Calculated properties

formula	symmetry	case	theory	remark	result
GaHf<sub>2</sub>N	R3m	-	r2SCAN	-	average Bader volume per Hf atom 14.2 Å^3; average Bader volume per Ga atom 21.8 Å^3; average Bader volume per N atom 11.6 Å^3
Ni<sub>4</sub>Ta	I4/m	-	r2SCAN	-	cohesive energy E<sub>c</sub> including the spin-orbit interaction 5.38 eV/atom
Ag2As2O7	C2/m	-	r2SCAN shifted to the HSE06 gap	-	calculated blueshift of the absorption onset from the bandgap 0.13 eV; photon energy at which the direct absorption coefficient reaches 10 μm⁻¹ 2.24 eV; direct contribution to the absorption coefficient at 589 nm 0.00 per μm; ideal solar conversion efficiency of a 0.5 micron thick PV cell without phonon-assisted absorption 17.7 %
α-potassium ditelluride	-	-	r2SCAN+rVV10	-	bulk modulus K 16 GPa
C<sub>8</sub>H<sub>14</sub>N<sub>4</sub>NiO<sub>8</sub>	C2/c	-	r2SCAN+rVV10 shifted to the HSE06 gap	-	RI at 589 nm (along b) 1.60; refractive index for 589 nm light polarised at an angle of 17° to the a-axis 1.77; index of refraction at 589 nm for light polarized 36° from the c-axis 1.98
SrMgAgGe2	I-4m2	-	r2SCAN	metallic, and in good metals electrons carry most of the heat	Pugh ratio (K/G) 1.45; P-wave velocity V<sub>P</sub> 4.55 km s⁻¹; transverse wave speed c<sub>T</sub> 2.73 km s⁻¹; average sound velocity 3.02 km s⁻¹; Debye characteristic temperature 320 K; theoretical minimum κ<sub>L</sub> 0.71 W m⁻¹ K⁻¹
Pt<sub>3</sub>MgCa<sub>3</sub>	Cmcm	-	r2SCAN	-	Mg-site V<sub>zz</sub> 3.27 ×10²¹ V/m²; Mg quadrupolar asymmetry parameter η<sub>Q</sub> 0.68; absolute value of eQV_zz/h at the magnesium nucleus 15.7 MHz; highest Mg NQR frequency 4.39 MHz
ZnPdSrSi<sub>2</sub>	I-4m2	-	r2SCAN	-	absolute value of eQV_zz/h at the palladium nucleus 13.9 MHz; highest Pd NQR frequency 4.16 MHz; Zn-site V<sub>zz</sub> -1.43 ×10²¹ V/m²; Zn quadrupolar asymmetry parameter η<sub>Q</sub> 0.00; absolute value of eQV_zz/h at the zinc nucleus 4.21 MHz; highest Zn NQR frequency 1.26 MHz
Sc11Ag4Al9	Cmmm	-	r2SCAN	-	Drude plasma frequency 2.42 eV; r.m.s. Fermi speed 2.75 ×10⁵ m/s; bulk resistivity × electron mean free path 25.7 ×10⁻¹⁶ Ω m²; min. plasma freq. 1.77 eV; maximum plasma frequency 3.32 eV; ρλ product along the best axis 14.9 ×10⁻¹⁶ Ω m²
Pt<sub>6</sub>FeV	P4/mmm	-	r2SCAN	-	reflectivity (450 nm) 65 %; reflectivity (550 nm) 65 %; reflectivity (633 nm) 71 %; reflectivity (650 nm) 71 %
Co<sub>3</sub>Fe<sub>4</sub>	Cm	-	r2SCAN with spin–orbit coupling	-	MCA constant 0.24 MJ/m³; magnetocrystalline anisotropy energy 0.017 meV per magnetic atom; magnetocrystalline anisotropy field μ₀H_A 0.25 T; hardness parameter κ 0.23; theoretical limit of the magnetic energy product (BH)_max 436 kJ/m³; net spin magnetization 2.44 T
MnMg<sub>30</sub>CuO<sub>32</sub>	P4/mmm	-	r2SCAN+U	-	bulk modulus K 167 GPa
Zr<sub>2</sub>SbSe<sub>2</sub>	R-3m	-	r2SCAN+rVV10	-	ħω_p (intraband, unscreened) 2.81 eV; minimum unscreened ħω_p over polarizations 0.95 eV; energy of the lowest-lying plasmon 17.93 eV; solar absorptance of an opaque sample 60 %; visible light transmittance of a 10 nm film 40 %; bandwidth of hyperbolic dispersion 0.06 eV
triple perovskite Ir<sub>2</sub>Ba<sub>3</sub>NaO<sub>9</sub>	P6<sub>3</sub>/mmc	193Ir Mössbauer spectrum	r2SCAN	-	Ir Mössbauer isomer shift with respect to iridium metal 0.63 mm/s
Lu<sub>3</sub>CmS<sub>6</sub>	P2<sub>1</sub>/m	-	r2SCAN	-	d<sub>NN</sub>(Lu–S) 2.60 Å; shortest Cm–S bond length 2.85 Å
KRbSiSe<sub>3</sub>	C2/m	-	r2SCAN+rVV10	-	hole effective mass along the b axis 1.7 mₑ; m<sub>h</sub>* (10° from c*) 1.9 mₑ; m<sub>h</sub> at 10° to [100] 5.3 mₑ